r2SCAN gives Pd₂AuTl (P4₂/mmc, tetragonal) a formation energy per atom of -0.16 eV/atom.
HSE06 predicts that MgGeTeO₆ (P312, trigonal) has a formation energy per atom of -1.71 eV/atom.